crystal  space group  method  Sr 4d PDOS at E_F (states/eV/Sr atom)  Zn 3d PDOS at E_F (states/eV/Zn atom)  Ga 4s PDOS at E_F (states/eV/Ga atom)  Ga 4p PDOS at E_F (states/eV/Ga atom)
GaZn2MgSr  I4mm, #107  r2SCAN  0.76  0.009  0.040  0.56